Calculations on chlorine at the sulfur position (site 1 of 3) in SnGeS3Se (P1) (1 out of 18) with LDA (remark: doubtful: it includes the strain energy of another functional's geometry) yield a substitution energy of 0.16 eV. Calculations on mercury at the gallium position in AlGaIn3P5 (R3m) (1 out of 4) with PBE (remark: doubtful: it includes the strain energy of another functional's geometry) yield a substitution energy of 1.71 eV. Calculations on germanium at the antimony position in Al4Sb3As (P-43m) (1 out of 12) with LDA (remark: doubtful: it includes the strain energy of another functional's geometry) yield a substitution energy of 0.81 eV. With optB88-vdW, we obtain for hafnium at the barium position in ZnCuBaAs2 (I-4m2) (1 out of 5) (remark: doubtful: it includes the strain energy of another functional's geometry) a substitution energy of 1.77 eV. Calculations on Pb substituting for Sb in rhombohedral SbI3 (R-3) (1 in 8) with rev-vdW-DF2 yield a substitution energy of 0.03 eV. With r2SCAN, we obtain for gallium at the silicon position (next to 6 Co, 1 Ir and 6 Si) in IrCo3Si4 (R3) (1 out of 16) (remark: doubtful: it includes the strain energy of another functional's geometry) a substitution energy of 0.40 eV. With LDA, we obtain for aluminum at the tin position in SnSi2O6 (C2) (1 out of 4) (remark: doubtful: it includes the strain energy of another functional's geometry) a substitution energy of -2.05 eV. Calculations on a substitutional carbon dopant in Ge (1 out of 32) with PBE yield a substitution energy of 2.21 eV. With PET-MAD-S 1.6 (machine-learned potential), we obtain for iodine at the selenium position (site 4 of 4) in HgCd7Se6Te2 (Amm2) (1 out of 12) a substitution energy of 0.35 eV. With vdW-DF, we obtain for silicon at the phosphorus position in Zn2PBr (R3m) (+1% biaxial strain in the (0001) plane (indexed on the ordered cell), 1 in 7) (remark: doubtful: it includes the strain energy of another functional's geometry) a substitution energy of 1.72 eV. Calculations on fluorine at the hydrogen position (next to 2 Ga, 2 H and 1 Zr) in GaZrH3 (C2/c) (1 out of 18) with LDA (remark: doubtful: it includes the strain energy of another functional's geometry) yield a substitution energy of -3.02 eV. Calculations on scandium at the vanadium position in VSiC2 (R3m) (1 out of 7) with PBE (remark: doubtful: it includes the strain energy of another functional's geometry) yield a substitution energy of -0.63 eV. With PBE, we obtain for Pb substituting for Ga (site 1 of 3) in Ti4Ga3Al (Pmmm) (1 in 12) (remark: doubtful: it includes the strain energy of another functional's geometry) a substitution energy of 1.61 eV. With PBE+D3(BJ), we obtain for Pb substituting for Cd in AuCdSn2 (P-3m1) (1 in 9) (remark: doubtful: it includes the strain energy of another functional's geometry) a substitution energy of 0.37 eV. Calculations on aluminum at the tin position in Sn2HfSiO8 (C2/m) (1 out of 6) with PBE yield a substitution energy of -2.01 eV. With PBEsol, we obtain for S substituting for N (next to 2 Al) in In2Al2N3P (Cm) (1 in 12) a substitution energy of 0.22 eV. Calculations on antimony at the tungsten position in MoWSe4 (P-6m2) (+2.4% biaxial strain in the (0001) plane, 1/4 doping) with PBE (remark: doubtful: it includes the strain energy of another functional's geometry) yield a substitution energy of 4.66 eV. With PET-MAD-S 1.6 (machine-learned potential), we obtain for silicon at the antimony position (next to 1 Ga and 3 In) in GaIn2AsSb2 (P3m1) (1 out of 12) a substitution energy of 0.78 eV. Calculations on tellurium at the sulfur position (site 5 of 5) in Hf3S5Se (P3m1) (1 out of 20) with PET-OMat-S+D3(BJ) (machine-learned potential) yield a substitution energy of 1.47 eV. With PET-OMat-S (machine-learned potential), we obtain for Nb substituting for Sn in cubic BaSnO3 (Pm-3m) (1 in 7) a substitution energy of -3.74 eV. Calculations on tin at the silicon position (next to 4 Co, 2 Ni and 2 Si) in NiCoSi2 (Pmc21) (1 out of 16) with r2SCAN yield a substitution energy of 1.61 eV. With PET-OMat-S (machine-learned potential), we obtain for Ga substituting for Si in tetragonal WSi2 (I4/mmm) (1 in 18) a substitution energy of 0.66 eV. Calculations on gallium at the zinc position in ZnNaAs (P4/nmm) (1 out of 8) with r2SCAN (remark: doubtful) yield a substitution energy of 0.81 eV. With PBE, we obtain for lithium at the zinc position (site 3 of 4) in Zn2CdO3 (P3m1) (1 out of 12) a substitution energy of 0.56 eV.